formula; space group; functional; formation energy [eV per atom]; experiment
Zr3Pt3Ge2Si; No. 189; GGA-PBEsol; -1.07; -
L12 SnNi3; Pm-3m; OFR2; -0.18; SnNi3 (LT, P63/mmc): formation enthalpy -99.6 kJ/mol (298 K, nominal composition Ni0.74Sn0.26, tin solution calorimetry)
SmAg2Zn; No. 166; GGA-PBEsol; -0.19; -
Sc2Ni3Cu3; No. 155; MACE-MPA-0 (machine-learned potential); -0.30; -